DFT results

Task: estimate the PBE0-D3(BJ) result for the gas-phase reaction TaCl5 + H2S → TaCl4(SH) + HCl (remark: not checked against measurements).
Answer: reaction enthalpy at 298 K 22.1 kJ/mol and entropy of reaction at 298 K and 1 bar 2 J/(mol K)